{"formula": "SrCo4As12", "sg": "Im-3", "xc": "DFT-r2SCAN", "enthalpy of formation [eV per atom]": -0.35}
{"formula": "MnCoB", "sg": "Fmmm", "xc": "DFT-r2SCAN", "enthalpy of formation [eV per atom]": -0.22}
{"formula": "RuAl12", "sg": "Im-3", "xc": "DFT-r2SCAN", "enthalpy of formation [eV per atom]": -0.18}
{"formula": "NiHf2N2", "sg": "P-3m1", "xc": "DFT-r2SCAN", "enthalpy of formation [eV per atom]": -1.03}
{"formula": "normal spinel zinc ferrite", "xc": "DFT-r2SCAN", "enthalpy of formation [eV per atom]": -1.64, "experiment": "formation enthalpy -1179.1 kJ/mol (cubic, 298 K)"}
{"formula": "strontium orthostannate", "sg": "P4_2/ncm", "xc": "DFT-HSE06", "enthalpy of formation [eV per atom]": -2.44}
{"formula": "LiI", "sg": "P63mc", "xc": "r²SCAN+rVV10", "enthalpy of formation [eV per atom]": -1.36, "experiment": "LiI (Fm-3m): formation enthalpy -270.41 kJ/mol, or -1.4013 eV/atom (298.15 K)"}
{"formula": "NaPbScO4", "sg": "Pmc2_1", "xc": "DFT-r2SCAN", "enthalpy of formation [eV per atom]": -2.21}
{"formula": "Rh6Ga5", "sg": "I4/mmm", "xc": "DFT-r2SCAN", "enthalpy of formation [eV per atom]": -0.66}
{"formula": "TiSnSb", "sg": "Fddd", "xc": "DFT-r2SCAN", "enthalpy of formation [eV per atom]": -0.33}
{"formula": "Ba2NdRuO6", "sg": "C2/m", "xc": "r²SCAN+rVV10", "enthalpy of formation [eV per atom]": -2.73}
{"formula": "Ag4TeSe2", "sg": "P1", "xc": "DFT-r2SCAN", "enthalpy of formation [eV per atom]": -0.08}